We ran r²SCAN with half a core hole on the O atom (of those within 4 Å) whose 1s level changes most at an O vacancy (charge 0) in low-density amorphous InGaZnO₄ (5.24 g/cm³) (remark: such values missed their lab check; a learned potential made the glass; some sites aren't minima in HSE06; some sites include a lasting rearrangement of the glass) and found that its displacement of the oxygen K-edge absorption threshold energy from the same atom's defect-free value, maximum over 33 sites is 0.65 eV, its 1σ dispersion of the change in onset position of the oxygen K absorption edge over 33 sites is 0.36 eV, its site-averaged O K-edge onset shift ΔE_onset for O bonded to 1 Ga and 2 Zn (4 sites, relative to the same atom in the defect-free cell) is -0.24 eV, its site-averaged O K-edge onset shift ΔE_onset for O bonded to 1 Ga and 3 Zn (3 sites, relative to the same atom in the defect-free cell) is -0.42 eV, its site-averaged O K-edge onset shift ΔE_onset for O bonded to 1 In and 2 Ga (5 sites, relative to the same atom in the defect-free cell) is -0.32 eV and its mean change in the O K-edge absorption threshold of each atom on introducing the defect, over the 8 O atoms bonded to 1 In, 1 Ga and 1 Zn is -0.32 eV.
When Pca2₁ HfO₂ with 6.25% La on cation sites, compensated by vacancies on 1.56% of O sites (Hf₃₀La₂O₆₃ SQS (one configuration), (111) film strained biaxially by 0%, collective polarization reversal, o-t-o path) is calculated with HSE06 on r²SCAN+rVV10 geometries (remark: not checked against measurements; the tetragonal structure is distorted), the barrier height for polarization switching is 64.9 meV per formula unit.
We ran r²SCAN+rVV10 on r²SCAN geometries on decohesion at a (0001) layer of vanadium atoms substituting for ruthenium in ruthenium [P6₃/mmc] (3.95 V atoms/nm² (1 per 4 primitive surface cells), charge-neutral supercell, cleaved between atomic layers 2.13 Å apart) (remark: not checked against measurements; r2SCAN probably overstates the clean faces' magnetism) and found that its ideal work of separation to form two relaxed surfaces is 6.56 J m-2.
When a silicon dopant on an aluminum site (SiAl) in Ga₃AlP₄ [P4̄3m] (chemically ordered alloy, growth conditions giving the lowest formation energy, Δμ(Si) = 0 eV, Δμ(Al) = -1.13 eV with respect to elemental Si and Al) is calculated with r²SCAN with HSE06 band edges + a hydrogenic model with r²SCAN's band mass (remark: not checked against measurements), the defect formation energy of the 0 charge state for EF at the valence band edge is 1.22 eV.
When one added atom of tin in tantalum nitride [P6̄m2] (kick-out configuration on an N site) is calculated with r²SCAN, the Bader charge on Sn is -0.20 e, the Sn site moment, m(Sn) is 0 μ_B, the trace of the relaxation volume tensor is 30.3 Å3, the shortest tin-nitrogen distance is 2.01 Å and the shortest tin-tantalum distance is 2.46 Å.
When a C atom (in C7H12NOZr; bonded to 3 H and N; one of 2 alike) of the adsorbed product of the step O-Zr(C5H5)(NMe2)2* + H2O → O-Zr(C5H5)(NMe2)(OH)* + HNMe2 (earlier: ZrCp(NMe2)3 binds at O-H and loses NMe2 as HNMe2) on OH-terminated m-HfO₂(1̄11) (terminal OH: 2.3 nm⁻², bridging OH: 2.3 nm⁻²) (adsorbed at a surface density of 0.76 × 10¹⁴ per cm²) is calculated with PBEsol ΔSCF on r²SCAN+rVV10 geometries (remark: not checked against measurements; the product may have lower forms), the C 1s XPS peak shift on the binding-energy scale, referenced to the C site bonded to 3 H and N in the gas-phase ZrCp(NMe2)3 precursor is -0.51 eV.
We ran r²SCAN molecular dynamics on the Al primary knock-on atom (PKA) in aluminum nitride [P6₃mc] (wurtzite phase, primary knock-on atom with 4 N nearest neighbors, 192-atom simulation cell, T = 0 K, initial velocity along [-0.73 1 -0.27 -0.28], 43° from the vector to a nearest neighbor, aimed 1.0 Å wide of the N atom 3.5 Å ahead, one 88.7 eV recoil event) and found that its displacement of the primary knock-on atom from its lattice site at 405.9 fs is 3.22 Å.
When oxygen vacancy in amorphous In–Mg–Zn–O (In:Mg:Zn = 3:1:2) (Fermi level at the conduction band edge, relative to ½O₂) is calculated with HSE06 (remark: a learned potential made the glass; not checked against measurements), the σ(E_f) over sites, q = +2 is 0.75 eV.
We ran r²SCAN+rVV10 on rescaled PBEsol geometries on the step along [0001] on the (10-10) surface of Co [P63/mmc] (unreconstructed, terrace ending in a close pair of planes, one layer high, from the vicinal (6-1-50) surface with terraces 13.5 Å wide, second lowest-energy edge termination in PBEsol, whose least coordinated atom is Co with 5 neighbours) (remark: such dipoles came out smaller than the few measured ones) and found that its electric dipole moment of one repeat length of step (positive for work function change ΔΦ < 0) is 0.344 D.
We ran rev-vdW-DF2 on the band of the Si-O stretch of OH bonded to Si (mixed with the motion of the slab's own bonds; 4 modes per cell) at the reacting site after the step O-HfCl3* + glycol → O-HfCl2(OCH2CH2OH)* + HCl (earlier: HfCl4 binds at O-H and loses Cl as HCl) on OH-terminated α-cristobalite SiO₂(101) with 4.9 single Si-OH groups per nm² (lateral cell size 1.6 nm²) (remark: the product may have lower forms) and found that its mean bond distance of the stretching bonds is 1.633 Å.
We ran HSE06 on the chlorine-vacancy pair (ClO–VO) in monoclinic zirconium dioxide [P2₁/c] (charge 0, spin 1/2, on the O site with 3 Zr at a mean 2.09 Å and the O site with 3 Zr at a mean 2.09 Å, about C1 symmetry, nucleus: Zr with 6 O at 2.03 to 2.32 Å, 4.01 Å from the atom with the most spin) (remark: hardly checked against measurements for such a metal; much of the isotropic part may be the PAW potential's error; the isotropic part is numerically unsure by about 3 MHz; the orbital term is left out, and may be large; the isotropic part lacks core polarization) and found that its ⁹¹Zr isotropic hyperfine coupling constant is 16.3 MHz.
When a gain peak (mostly the N-H stretch of weakly hydrogen-bonded NH bonded to Mo and Si) in the infrared difference spectrum (after less before, reacting groups only, field normal to the surface, 20 cm-1 line width) of the step N-H* + MoO2Cl2 → N-MoO2Cl* + HCl on Si(100)-(2×1) with coadsorbed NH₂ and H (one pair per dimer, all NH₂ along one edge of the dimer row) (lateral cell size 1.2 nm²) is calculated with r²SCAN+rVV10 (remark: not checked against measurements; the product may have lower forms), the integrated absorption intensity A gained per cell, as for one IR line of equal height is 5.8 km/mol.
When gaseous RhI4 (name: rhodium tetraiodide) is calculated with CCSD(T)//ωB97X-D3(BJ) (remark: not checked against measurements; a ground state's spin is unsure; this method's vertical and adiabatic electronic energies are in an impossible order, so at least one is poor), the adiabatic ionization energy (AIE) including structural rearrangement of the cation is 8.68 eV.
We ran G0W0@ωB97X-D3(BJ)//ωB97X-D3(BJ) on gaseous Si(NMe2)2(OMe) (name: bis(dimethylamido)(methoxo)silicon) (remark: not checked against measurements) and found that its binding energy of occupied level 13, counted from the highest, with levels of like energy grouped is 15.2 eV, its binding energy of occupied level 14, counted from the highest, with levels of like energy grouped is 15.3 eV, its binding energy of occupied level 15, counted from the highest, with levels of like energy grouped is 15.5 eV, its binding energy of occupied level 16, counted from the highest, with levels of like energy grouped is 16.2 eV, its binding energy of occupied level 17, counted from the highest, with levels of like energy grouped is 16.2 eV and its binding energy of occupied level 18, counted from the highest, with levels of like energy grouped is 17.4 eV.
When a molybdenum interstitial defect (Moᵢ) in MgZnO₂ [Pmc2₁] (alloy with ordered site occupancies) is calculated with r²SCAN with HSE06 band edges (remark: a lower state may be missing; an unsure finite-size correction; a charge may not be stable; such peaks were too low in GaN), the vertical emission energy for radiative electron capture by the +3 state is 0.95 eV.
When the lithium-fluorine pair (Li(Ga)–Fᵢ) in hexagonal gallium nitride (charge -2, spin 1/2, about Cs symmetry, nucleus: N with 4 Ga at 1.93 to 1.97 Å, 2.76 Å from the atom with the most spin) is calculated with HSE06, the ¹⁴N isotropic hyperfine coupling constant is 13.2 MHz, the dipolar hyperfine coupling T of ¹⁴N (A∥ = A_iso + 2T) is 3.61 MHz, the CQ(¹⁴N) is 0.21 MHz, the EFG asymmetry parameter η is 0.60, the local spin population from Voronoi analysis is 0.065 electrons and the local s-channel spin population (PAW-sphere projection) is 0.005 electrons.
We ran ωB97M-V/SMD//B3LYP-D4 on the wet chemical oxidation of the In-N bond in InN (cluster model InCl₂(H₂O)-NH₂) by aqueous Br₂ (microsolvated by 3 additional H2O, c(etchant) = 1 mol/L, oxidation in multiple steps) (remark: this method missed its lab check; includes the metal's uptake of water; the metal may hold too few waters) and found that its electronic energy change from the isolated reactants to the product complex is -97.2 kJ mol⁻¹.
When a mercury dopant on a magnesium site (HgMg) in magnesium oxide [Fm3̄m] (charge +2, spin 1, about Oh symmetry, nucleus: Mg with 6 O at 2.05 to 2.16 Å, 3.05 Å from the atom with the most spin, mean of 12 alike) is calculated with DD-PBE0 on HSE06 geometries (remark: the sign means little, as η is near 1), the CQ(²⁵Mg) is 2.43 MHz.
We ran r²SCAN ΔSCF on a Zn atom (neighbours O at 2.07, 2.10, 2.10 and 2.27 Å; H at 1.66 Å; nearest metal Ga at 3.04 Å; 1.66 Å from the defect) at interstitial H (charge -1; as H on metal; nearest metals Zn at 1.7 Å, Zn at 1.7 Å, Ga at 3.1 Å, Ga at 3.2 Å and Ga at 3.4 Å) in amorphous gallium zinc oxide with an atomic Ga:Zn ratio of 1:1 (remark: not checked against measurements; a learned potential made the glass; usually not the lowest form at this charge; without the cell's charged background, about 0.2 eV higher per unit of positive charge) and found that its Zn 2p binding energy relative to the average for zinc in the defect-free film is -0.40 eV.
When monoclinic (P21/c) ZrO2 with La on 3.12% of the cation sites and V on 3.12% of the cation sites (stress-free, one quasi-random Zr30LaVO64 cell) is calculated with r²SCAN+rVV10 (remark: not checked against measurements), the bulk modulus (Voigt–Reuss–Hill average) is 204 GPa and the shear modulus (Voigt–Reuss–Hill average) is 55 GPa.
When a C atom (in C4F2; bonded to 2 C, and to 3 Ta of the surface) of reacted hexafluorobutadiene (split into 4 × F (on Ta) and C4F2 (on Ta)) on clean Ta(110) (adsorbed at a surface density of 0.81 × 10¹⁴ per cm²) is calculated with RPBE ΔSCF on r²SCAN+rVV10 geometries (remark: not checked against measurements; other products may be lower), the core-level C 1s binding-energy shift (relative to C bonded to 2 C and F in gaseous C4F6, after adding the adsorbate-free surface's work function) is -5.38 eV.
We ran r²SCAN + Kubo-Greenwood on PBEsol geometries on Zn randomly substituted for Co in cobalt disilicide [Fm3̄m] (5.8 defects per 100 lattice sites, i.e. 17% of the Co sublattice, static lattice, directionally averaged) (remark: over 15% unsure, as the sampled cells differ; the extrapolation to zero broadening is over 20% unsure) and found that its residual (zero-temperature) resistivity is 20.2 μΩ-cm and its ρ_res/c (c = defect concentration) is 3.5 μΩ cm per % of sites.
When gaseous LaCl3(PMe3) (name: trichloro(trimethylphosphine)lanthanum) is calculated with G0W0@ωB97X-D3(BJ)//ωB97X-D3(BJ) (remark: not checked against measurements), the binding energy of occupied level 7, counted from the highest, with levels of like energy grouped is 14.9 eV, the binding energy of occupied level 8, counted from the highest, with levels of like energy grouped is 15.6 eV, the binding energy of occupied level 9, counted from the highest, with levels of like energy grouped is 15.9 eV, the binding energy of occupied level 10, counted from the highest, with levels of like energy grouped is 18.4 eV, the binding energy of occupied level 11, counted from the highest, with levels of like energy grouped is 22.6 eV and the binding energy of occupied level 12, counted from the highest, with levels of like energy grouped is 23.2 eV.
When the aqueous cleavage of the Si-N bond of Si(OH)2F-NHSiH3 (a cluster model of silicon nitride) by HO2⁻ (keeping its O-O bond) (3 further explicit waters, etchant at 1 mol/L, associative path) is calculated with DLPNO-CCSD(T)/CBS//B3LYP-D4 plus ωB97M-V/SMD solvation (remark: this method missed its lab check; in ωB97M-V/SMD it lies below a neighboring minimum, so is no barrier from that side), the Gibbs energy ΔG of transition state 2 (transfer of hydrogen) relative to the infinitely separated reactants at 25 °C is 9.8 kJ mol⁻¹.
We ran r²SCAN with semicore states on an In atom (bonded to 6 O at 2.10 to 2.36 Å) in amorphous indium gallium oxide with an atomic In:Ga ratio of 1:2 (defect-free, melt-quenched sample 6) (remark: such values missed their lab check, which had only other elements; a learned potential made the glass) and found that its indium-115 quadrupolar coupling C_Q is 302 MHz.
When an O atom (bonded to 3 Ga; 2.36 Å from the defect) at an O vacancy (charge +2; the missing O was bonded to 1 In and 2 Ga; nearest metals In at 1.9 Å, Ga at 2.0 Å, Ga at 2.6 Å, Ga at 2.7 Å and In at 3.3 Å) in amorphous indium gallium oxide with an atomic In:Ga ratio of 1:5 is calculated with r²SCAN (remark: not checked against measurements; a learned potential made the glass; includes a lasting rearrangement of the glass; without the cell's charged background, about 0.2 eV higher per unit of positive charge; with the core hole its sign may differ), the initial-state O 1s core-level binding energy shift relative to the O average in the defect-free film is 0.53 eV and the initial-state O 1s core-level binding energy shift relative to the same atom in the defect-free structure is 0.21 eV.
When SiH₂I₂* → SiHI₂* + H* on Br-precovered, Si-terminated tetragonal MoSi₂(112) (6.5 Br/nm²) (simulation cell of 1.24 nm² in the surface plane) is calculated with harmonic transition-state theory on optB88-vdW//rev-vdW-DF2 (remark: the same calculation in rev-vdW-DF2 missed its lab check on clean surfaces' barriers; the layer has a lower arrangement that the search missed; the surface itself rearranges; the layer rearranges into a higher form than its reference, and a lower one may exist), the log10 γ (reaction probability per gas-phase collision with the surface, no blocking by the layer, 300 °C) is -12.7.
We ran RPBE//rev-vdW-DF2 on CH₃ adsorbed on Rh(100) (simulation cell of 1.16 nm² in the surface plane) and found that its E_ads per adsorbate at 0.9 nm⁻² (average, negative = bound) is -1.59 eV, its E_ads per adsorbate at 3.4 nm⁻² (average, negative = bound) is -1.56 eV, its E_ads per adsorbate at 5.2 nm⁻² (average, negative = bound) is -1.52 eV, its E_ads per adsorbate at 6.9 nm⁻² (average, negative = bound) is -1.57 eV, its E_ads per adsorbate at 8.6 nm⁻² (average, negative = bound) is -1.37 eV and its E_ads per adsorbate at 10.3 nm⁻² (average, negative = bound) is -1.14 eV.
We ran r²SCAN ΔSCF on r²SCAN+rVV10 geometries on an N atom (in NH2; bonded to 2 H, and to 2 Al of the surface) of the adsorbed product of the step NH3 → NH2* + H* (NH3 dissociates at a bond to H) on clean Al(111) (adsorbed at a surface density of 0.91 × 10¹⁴ per cm²) (remark: not checked against measurements; the product may have lower forms) and found that its work-function-corrected N 1s binding energy shift vs. N with 3 bonded H neighbours in NH₃ vapour (Φ of the adsorbate-free surface added) is -2.88 eV, its nitrogen 1s chemical shift (initial-state part, relative to nitrogen bonded to 3 H in NH₃ vapour, after adding the work function of the surface without adsorbates) is 1.32 eV and its final-state (FS) term of the N 1s CLS (ref. N bound to 3 H in NH₃ gas, adsorbate-free surface WF added) is -4.20 eV.
When a Zn atom (bonded to 4 O; 2.95 Å from the defect) at an O vacancy holding one H (charge +1; as H on metal; the missing O was bonded to 4 Zn; nearest metals Zn at 1.9 Å, Zn at 2.0 Å, Zn at 2.0 Å, Zn at 3.0 Å and Zn at 3.5 Å) in amorphous indium zinc oxide with an atomic In:Zn ratio of 1:3 is calculated with HSE06 on r²SCAN geometries (remark: such values missed their lab check; a learned potential made the glass), the electric quadrupole interaction constant C_Q(⁶⁷Zn) is 31.2 MHz.
We ran DD-r²SCAN on the tantalum-hydrogen pair (Ta(Hf)–Hᵢ) in HZO [Pc] (spin magnetic moments of 1 and 0 μB in charge states -1 and -2, respectively, metastable in charge state -2) and found that its ε(2-/1-) − Ev is 5.63 eV and its Ec − ε(2-/1-) is 0.70 eV.
We ran ωB97X-D3(BJ) on gaseous Hf(vinyl)(NMe2)3⁻ (doublet, anion of: tris(dimethylamido)(vinyl)hafnium) (remark: the ion is at best metastable) and found that its Hirshfeld atomic charge of Hf is 0.61 e, its Hirshfeld (stockholder) charge on the ethenyl ligand is -0.64 e, its algebraically smallest sum of Hirshfeld atomic charges over one N(CH₃)₂ ligand is -0.34 e, its max. Hirshfeld charge per NMe₂ ligand is -0.31 e, its unpaired spin population on hafnium from Hirshfeld analysis is 0.37 and its Hirshfeld ρ_spin(vinyl) is 0.55.